Computed values

crystal & symmetry & case & theory & remark & calculated band gap E$_{g}$ [eV] \\
\hline
rhombohedral Al$_{2}$Co$_{4}$NiCr & R-3m & - & HSE06 hybrid DFT & - & 0.00 \\
tetragonal NiCuRh$_{8}$ & P4/mmm & at 16 GPa & MS-PBEl & - & 0.00 \\
cubic ordered Hf$_{0.25}$Zr$_{0.75}$CoFeIn & P-43m & - & HSE06 hybrid DFT & - & 0.83 \\
C26H10N4Te4 & P-1 & - & r²SCAN+D3(BJ) & doubtful: the gap is so narrow that the bands may be crossed or inverted & 0.07 \\